Simulation summary

PET-OMat-S (machine-learned potential) run on Ti3Pt3Ge2Si (P-62m) finished: E_form = -0.8 eV/atom
WC run on SrHOBr (P63mc), (11-20) face, 4.1 Å film finished: surface energy γ = 0.5 J/m^2
DFT-PBEsol run on ScZrRh2 (Fm-3m), (110) face, 11.4 Å film finished: work function = 4.1 eV
DFT-r2SCAN run on FeCoNi2B2 (Cm) finished: a-axis length = 7.010 Å, cell length b = 4.186 Å, unit cell dimension c = 5.006 Å
MACE-MPA-0 (machine-learned potential) run on ScCuZrSe4 (Imma), neutral oxygen at an interstitial site (O_i), 28-atom cell, from the pure elements finished: defect formation energy = -1.4 eV
rev-vdW-DF2 run on Sn2GeSi2 (C2/m), Sb substituting for Ge, 1 in 6 (remark: doubtful: it includes the strain energy of another functional's geometry) finished: substitution energy E_sub = 0.8 eV
DFT-HSE06 run on HfTaFe4 (F-43m), neutral tantalum vacancy (V_Ta), 24-atom cell (remark: doubtful) finished: cell spin magnetic moment = 31.49 μ_B
DFT-PBEsol run on Ca4IrO6 (R-3c), Si substituting for O, 1 in 24 finished: substitution energy E_sub = 4.9 eV
DFT-PBEsol run on Mg3Ni2In2 (R-3m), (11-20) surface, 11.2 Å film finished: work function = 4.2 eV
DFT-HSE06 run on Pt3Au2 (P-3m1), copper-for-gold substitution (Cu_Au), 1 in 14 (remark: doubtful: it includes the strain energy of another functional's geometry) finished: substitution energy E_sub = -0.6 eV
DFT-r2SCAN run on LaZnAl (Pnma), (110) surface, 7.9 Å film finished: average DOS within approximately ±0.2 eV of the Fermi level = 0.689 states/eV per atom
MACE-MPA-0 (machine-learned potential) run on ZrPd2Cu (Pmmn), (100) face, 9.1 Å film finished: surface energy γ = 1.4 J/m^2
r2SCAN+rVV10 run on CaNi2Cu4 (I4/mmm), (101) surface, 3.8 Å film finished: work function = 4.8 eV
DFT-HSE06 run on CuGaGe (F-43m) (remark: doubtful: it includes the strain energy of another functional's geometry) finished: E_form = 0.0 eV/atom
DFT-PBEsol run on ScNbCo2Sb2 (Pmn21), (110) face, 11.3 Å film (remark: doubtful: the gap is so narrow that the bands may be crossed or inverted) finished: calculated minimum direct energy gap = 0.123 eV
DFT-r2SCAN run on Sc8Se7N (I4/mmm), far pair finished: average DOS within approximately ±0.4 eV of the Fermi level = 0.545 states/eV per atom
DFT-r2SCAN run on AlIn3O4 (Amm2) (remark: doubtful) finished: hole eff. mass (directional harmonic avg.) = 0.645 m_0
DFT-r2SCAN run on ZrS (I41md), titanium-for-zirconium substitution (Ti_Zr), 1 in 18 finished: substitution energy E_sub = 0.6 eV
DFT-PBEsol run on Zn2HfO4 (Pbam), (010) face, 14.4 Å film finished: conduction band minimum below the vacuum level = 3.3 eV
r2SCAN+rVV10 run on KNaCu2Te2 (P-3m1), bismuth-for-tellurium substitution (Bi_Te), 1 in 8 finished: substitution energy E_sub = 1.8 eV
WC run on SrCu2Se2 (P-3m1), (11-20) face, 4.1 Å film finished: IP = 3.8 eV
DFT-HSE06 run on YAuSi (Pnma), (001) face, 15.4 Å film finished: average DOS within approximately ±0.2 eV of the Fermi level = 0.395 states/eV per atom
DFT (LDA) run on proustite Ag3AsS3 finished: hole eff. mass (directional harmonic avg.) = 0.558 m_0
DFT-HSE06 run on Ag4SbSe4 (C2/m) finished: calculated electronic band gap = 0.0 eV